Calculated properties

- Mn2Al (space group #139), Re dopant on a Mn site (ReMn), 1 in 18: SCAN+rVV10 DOS within ~0.4 eV of E_F 0.783 states/eV per atom
- In3NSb2 (space group I-4m2), neutral In vacancy (next to 2 N), 30-atom cell: r²SCAN DOS within ~0.4 eV of E_F 0.263 states/eV per atom